Simulation summary

We ran rev-vdW-DF2 on solid Nb(C7H7)(C5H4Me) (C7H7 has SMILES C1=CC=C[CH-]C=C1) (molecular solid, space group: P21/c, formula units per primitive cell: 4, packing: hypothetical, from the Ta analog) (remark: this method missed its lab check on differences between like compounds; this functional's sublimation energies depend on the pseudopotentials) and found that its sublimation energy excluding zero-point and thermal contributions is 104.4 kJ/mol, its ΔH_subl at 298 K (est., static energy less 2RT) is 99.4 kJ/mol, its cohesive energy of the crystal relative to unrelaxed molecules is 105.6 kJ/mol and its ΔE_relax (isolated molecule, crystal geometry → optimized geometry) is -1.2 kJ/mol.

When solid AsF5 (molecular crystal, space group P63/mmc, 2 formula units per primitive cell) is calculated with rev-vdW-DF2 (remark: this method missed its lab check on differences between like compounds; this functional's sublimation energies depend on the pseudopotentials), the sublimation energy excluding zero-point and thermal contributions is 34.7 kJ/mol, the ΔH_sub(298 K) is 29.7 kJ/mol, the cohesive energy of the crystal relative to unrelaxed molecules is 35.1 kJ/mol and the ΔE_relax (isolated molecule, crystal geometry → optimized geometry) is -0.5 kJ/mol.

When the sublimation 1/2 Y2(C4H14NSi2)6(s) → YC12H42N3Si6(g) (C4H14NSi2 has SMILES C[SiH](C)[N-][SiH](C)C) (molecular solid, P-1, 2 f.u. per primitive cell) is calculated with r2SCAN+rVV10//rev-vdW-DF2 (remark: the same calculation in rev-vdW-DF2 missed its lab check on differences between like compounds), the sublimation energy excluding zero-point and thermal contributions is 172.5 kJ/mol and the ΔH_sub(298 K) is 165.1 kJ/mol.

When solid Zr(C11H19O4)2(OtBu)2 (C11H19O4 has SMILES CC(C)(C)OC(=O)C=C([O-])OC(C)(C)C) (ordered model of a disordered molecular solid, P-1 symmetry, primitive-cell Z = 4) is calculated with rev-vdW-DF2 (remark: this method missed its lab check on differences between like compounds; this functional's sublimation energies depend on the pseudopotentials), the sublimation energy excluding zero-point and thermal contributions is 158.5 kJ/mol, the ΔH_subl at 298 K (est., static energy less 2RT) is 153.5 kJ/mol, the cohesive energy of the crystal relative to unrelaxed molecules is 166.4 kJ/mol and the ΔE_relax (isolated molecule, crystal geometry → optimized geometry) is -7.9 kJ/mol.

We ran r2SCAN+rVV10//rev-vdW-DF2 on the sublimation 1/2 Zr2(C6H18N4Si)2(NMe2)4(s) → ZrC10H30N6Si(g) (C6H18N4Si has SMILES CN(C)[Si]([N-2])(N(C)C)N(C)C) (molecular solid, C2/c, 2 f.u. per primitive cell) (remark: the same calculation in rev-vdW-DF2 missed its lab check on differences between like compounds) and found that its sublimation energy excluding zero-point and thermal contributions is 299.5 kJ/mol and its ΔH_sub(298 K) is 296.0 kJ/mol.

We ran r2SCAN+rVV10//rev-vdW-DF2 on solid Nb(acac)(OMe)3Cl (molecular crystal, space group Pbca, Z = 8) (remark: the same calculation in rev-vdW-DF2 missed its lab check on differences between like compounds) and found that its sublimation energy excluding zero-point and thermal contributions is 134.1 kJ/mol and its ΔH_subl at 298 K (est., static energy less 2RT) is 129.1 kJ/mol.

We ran r2SCAN+rVV10//rev-vdW-DF2 on Ga2Br6(s) → Ga2Br6(g) (molecular solid, P21/c, 2 f.u. per primitive cell) (remark: the same calculation in rev-vdW-DF2 missed its lab check on differences between like compounds) and found that its sublimation energy excluding zero-point and thermal contributions is 98.7 kJ/mol and its ΔH_sub(298 K) is 93.7 kJ/mol.

When solid Ir(cod)(C5H6B) (C5H6B has SMILES B1C=CC=C[CH-]1) (hypothetical molecular crystal built by substitution in the Rh analogue's structure, P21/c, 4 f.u. in the primitive cell, crystallographic disorder replaced by an ordered arrangement) is calculated with PBE0-D4//rev-vdW-DF2 (remark: the same calculation in rev-vdW-DF2 missed its lab check on differences between like compounds), the sublimation energy excluding zero-point and thermal contributions is 90.3 kJ/mol, the ΔH_subl at 298 K (est., static energy less 2RT) is 85.3 kJ/mol and the D4 dispersion contribution to the static sublimation energy is 106.5 kJ/mol.